{"formula": "Si(111) with every top Si atom bearing a single H", "case": "etch step H2O2(g) → H2O (near the surface, with no covalent bond to it) + O (on a further Si and a further H), with the surface's Si-H parted (the first reaction of H2O2 near the Si-H end group's bond of (*Si)3SiH), 1.15 nm^2 surface supercell", "xc": "rev-vdW-DF2//r2SCAN+rVV10", "remark": "not checked against measurements", "energy of adsorption before the reaction step (negative if bound) [eV]": -0.17, "reaction energy with the separated reactants as the zero of energy [eV]": -4.28}
{"formula": "α-quartz SiO2(0001) with 9.7 F per nm²", "case": "etch step (*O)2SiF2 + ClF3(g) → (*O)SiF3 + *OClF2 (ClF3 breaking the Si-O back bond), 1.44 nm^2 surface supercell", "xc": "ωB97M-V//r2SCAN+rVV10 with a CCSD(T) cluster correction", "remark": "not checked against measurements", "energy of adsorption before the reaction step (negative if bound) [eV]": -0.27}